First-principles data

Sr3Sc2ZrO9 (P-3m1) | DFT-PBEsol | DOS within ~0.4 eV of EF 0.729 states/eV per atom
Bi2MnSr3O9 (P-3m1, #164) | DFT-HSE06 | DOS within ~0.4 eV of EF 0.070 states/eV per atom | DOS spin polarization near EF 10.20 % | highest spin moment of any atom 3.096 μ_B
TaW3Se8 (P-6m2), +2% uniaxial strain along [11-20], other dimensions held | HSE06+D3(BJ) | DOS within ~0.4 eV of EF 0.150 states/eV per atom
InCr4Te8 (F-43m, #216), spins tetrahedral | DFT-PBEsol | DOS within ~0.4 eV of EF 0.438 states/eV per atom | highest spin moment of any atom 2.789 μ_B | relative energy (ferromagnetic start = 0) 72.68 meV per Cr atom